DFT results

crystal	theory	remark	E_ads at the most favorable site, referenced to the isolated atom, positive for binding [eV]	transition-state energy relative to the isolated atom, for passage through the sheet [eV]	energy at the most stable site relative to bulk Ta [eV]	transition-state energy for passing through the sheet, relative to bulk Ta [eV]	energy at the most stable site relative to an adatom on the pristine sheet [eV]	relative energy of the pass-through transition state (zero: adatom on pristine sheet) [eV]
lone tantalum atom on a free-standing one-layer 1H-WS₂ membrane with one missing S atom in the top face	r2SCAN+rVV10	this method missed its lab check	5.96	-1.80	2.34	6.51	-3.61	0.55